Calculated properties

crystal & symmetry & functional & wavelength at the reflectance minimum [nm] & minimum reflectance of the dip [%] \\
\hline
IrMgSc$_2$ & P4/mmm & r²SCAN & 420 & 35 \\